Q: What does LAK give for EuSiCO [P3m1, trigonal]?
A: The net magnetization is 1.54 μB/atom.

Task: estimate the LDA result for FePt₂Ni₄ [R3̄m, rhombohedral] (biaxially strained by -2.4% in the (0001) plane).
Answer: net magnetization 0.81 μB/atom

Task: estimate the WC result for PdMn [Pm3̄m, cubic] (at the lattice parameters of NiMn).
Answer: net magnetization 2.02 μB/atom

Task: estimate the LDA result for Fe₂Pd₄GeSi [P4/mmm, tetragonal] (remark: not the ground state).
Answer: net magnetization 0.68 μB/atom

Task: estimate the LDA result for Co2PtAl4 [Cm].
Answer: net magnetization 0.05 μB/atom

Q: What does r²SCAN give for Mn2PdAg3O6 [C2/m]?
A: The net magnetization is 0.00 μB/atom.

Q: What does r2SCANh give for vanadium(II) bromide [P3̄m1, trigonal] (at the lattice parameters of VI₂)?
A: The net magnetization is 1.00 μB/atom.

Q: What does rSCAN give for MoSi₃O₈ [P4̄m2, tetragonal] (under 12 GPa)?
A: The net magnetization is 0.04 μB/atom.